DFT results

Mo(110), with half a layer of O in threefold hollows (2×1), surface Mo atom (bonded to 2 O and 10 Mo, and to N of the adsorbate; 1.0 Å below the adsorbate-free surface's top heavy atom) beside the adsorbed product of the step Ti(NMe2)4 → Ti(NMe2)3* + NMe2*, coverage 0.89 per nm² | r2SCAN+rVV10 (remark: the product may have lower forms) | shortest bond length Mo-O 2.08 Å | longest bond length Mo-O 2.10 Å | shortest bond length Mo-Mo 2.57 Å | longest bond length Mo-Mo 3.25 Å | bond length Mo-N (to the adsorbate) 2.21 Å
bare anatase TiO2(101), Mo atom (in MoO2; bonded to 2 O, and to 2 O of the surface) of the adsorbed product of the step MoO2Cl* → MoO2* + Cl* (earlier: MoO2Cl2 dissociates at its bond to Cl), coverage 0.86 per nm² | r2SCAN+rVV10 (remark: the product may have lower forms) | shortest bond length Mo-O 1.67 Å | longest bond length Mo-O 1.80 Å | shortest bond length Mo-O (to the surface) 1.79 Å | longest bond length Mo-O (to the surface) 1.87 Å | height above the adsorbate-free surface's top heavy atom 1.4 Å
clean monoclinic ZrO2(-111) surface, Mo atom (in ClMoO2; bonded to 2 O and Cl, and to 2 O of the surface) of the adsorbed product of the step MoO2Cl2 → MoO2Cl* + Cl*, coverage 0.75 per nm² | r2SCAN+rVV10 (remark: the product may have lower forms) | shortest bond length Mo-O 1.72 Å | longest bond length Mo-O 1.76 Å | bond length Mo-Cl 2.26 Å | shortest bond length Mo-O (to the surface) 1.84 Å | longest bond length Mo-O (to the surface) 2.23 Å | height above the adsorbate-free surface's top heavy atom 1.0 Å
hydroxylated monoclinic HfO2(001), with 7.6 bridging OH per nm², Mo atom (in ClMoO2; bonded to 2 O and Cl, and to 3 O of the surface) of the adsorbed product of the step O-H* + MoO2Cl2 → O-MoO2Cl* + HCl, coverage 0.95 per nm² | r2SCAN+rVV10 (remark: the product may have lower forms) | shortest bond length Mo-O 1.69 Å | longest bond length Mo-O 1.75 Å | bond length Mo-Cl 2.37 Å | shortest bond length Mo-O (to the surface) 1.98 Å | longest bond length Mo-O (to the surface) 2.23 Å | height above the adsorbate-free surface's top heavy atom 1.0 Å
(111) surface of iridium with 25% of its fcc hollows occupied by oxygen in a 2×2 superstructure, Mo atom (bonded to 2 O and 2 Cl, and to O of the surface) of intact adsorbed MoO2Cl2, coverage 0.98 per nm² | r2SCAN+rVV10 (remark: a bond of the surface opens) | shortest bond length Mo-O 1.68 Å | longest bond length Mo-O 1.81 Å | bond length Mo-Cl 2.47 Å | bond length Mo-O (to the surface) 1.81 Å | height above the adsorbate-free surface's top heavy atom 1.6 Å
fluorinated wurtzite ZnO(10-10), with 11.9 F per nm², Mo atom (in ClMoO2; bonded to 2 O and Cl, and to O and F of the surface) of reacted MoO2Cl2 (split into ClMoO2 (on F, O and Zn) and Cl (on Zn)), coverage 0.75 per nm² | r2SCAN+rVV10 (remark: the surface is metastable, as it has a lower form; other products may be lower) | shortest bond length Mo-O 1.67 Å | longest bond length Mo-O 1.74 Å | bond length Mo-Cl 2.28 Å | bond length Mo-O (to the surface) 1.90 Å | bond length Mo-F (to the surface) 2.25 Å | height above the adsorbate-free surface's top heavy atom 0.1 Å
OH/H-terminated Si(100)-(2×1) (one of each per dimer, all OH on the same side of the dimer row), Mo atom (in Cl2MoO2; bonded to 2 O and 2 Cl, and to Si of the surface) of reacted MoO2Cl2 (inserted into a surface Si-Si bond), coverage 0.85 per nm² | r2SCAN+rVV10 (remark: other products may be lower) | shortest bond length Mo-O 1.66 Å | longest bond length Mo-O 1.85 Å | shortest bond length Mo-Cl 2.33 Å | longest bond length Mo-Cl 2.35 Å | bond length Mo-Si (to the surface) 2.59 Å | height above the adsorbate-free surface's top heavy atom 0.7 Å